* trigonal MoAs₂Te₂ (space group P3m1): r2SCAN meta-GGA ΔHf -0.18 eV/atom
* V2WC3 (space group P63/mmc): DFT (PBEsol) ΔHf -0.43 eV/atom